Simulation summary

| Crystal | Symmetry | Method | Shear modulus [GPa] | Young's modulus [GPa] |
|---|---|---|---|---|
| Ge2Te3 | R-3m, rhombohedral | PBEsol | 8 | 23 |
| K3La2O4 | P-3m1 | r²SCAN | 13 | 35 |